| Crystal | Symmetry | Method | Result |
|---|---|---|---|
| (SF3)(BF4) | Pnma | r2SCAN+rVV10 | avg. Bader charge (B) 2.52 e; avg. Bader charge (S) 2.85 e; avg. Bader charge (F) -0.77 e |
| orthorhombic GaRh2La2 | Cmce | r2SCAN meta-GGA | avg. Bader charge (La) 1.31 e; avg. Bader charge (Rh) -1.21 e; avg. Bader charge (Ga) -0.20 e |
| monoclinic Cu2SiSe3 | Cc | r2SCAN meta-GGA | avg. Bader charge (Cu) 0.42 e; avg. Bader charge (Si) 1.96 e; avg. Bader charge (Se) -0.94 e |
| orthorhombic CuCNH2S2 | P212121 | r2SCAN meta-GGA | avg. Bader charge (Cu) 0.52 e; avg. Bader charge (C) 0.28 e; avg. Bader charge (N) -1.28 e; avg. Bader charge (H) 0.47 e; avg. Bader charge (S) -0.23 e |
| monoclinic Eu2C3O9 | C2 | r2SCAN meta-GGA | avg. Bader charge (Eu) 2.22 e; avg. Bader charge (C) 2.38 e; avg. Bader charge (O) -1.29 e |
| monoclinic ZrPbTl2Se4 | C2/c | r2SCAN+rVV10 | avg. Bader charge (Tl) 0.57 e; avg. Bader charge (Pb) 0.96 e; avg. Bader charge (Zr) 2.03 e; avg. Bader charge (Se) -1.03 e |
| Mg8NiAg2 | C2/m | r2SCAN meta-GGA | avg. Bader charge (Mg) 1.38 e; avg. Bader charge (Ni) -4.49 e; avg. Bader charge (Ag) -3.29 e |
| orthorhombic GaNi12B5 | Immm | r2SCAN meta-GGA | avg. Bader charge (Ni) 0.05 e; avg. Bader charge (Ga) 0.29 e; avg. Bader charge (B) -0.18 e |
| hexagonal GaIr3Hf3Ge2 | P-62m | r2SCAN meta-GGA | avg. Bader charge (Hf) 1.71 e; avg. Bader charge (Ir) -1.32 e; avg. Bader charge (Ga) 0.30 e; avg. Bader charge (Ge) -0.72 e |
| rhombohedral RhTb7I12 | R-3 | r2SCAN+rVV10 | avg. Bader charge (Tb) 1.63 e; avg. Bader charge (Rh) -3.00 e; avg. Bader charge (I) -0.70 e |
| monoclinic ScAgBaTe3 | P21/m | r2SCAN+rVV10 | avg. Bader charge (Ag) 0.04 e; avg. Bader charge (Ba) 1.40 e; avg. Bader charge (Sc) 1.71 e; avg. Bader charge (Te) -1.05 e |
| Zr13Ti2 | P-1 | r2SCAN meta-GGA | avg. Bader charge (Zr) 0.04 e; avg. Bader charge (Ti) -0.26 e |